DFT results

r2SCAN+rVV10 predicts that Ho₂SrTe₄ (P2/m) has a modulus of rigidity (G) of 23 GPa and a Young's modulus of elasticity of 57 GPa.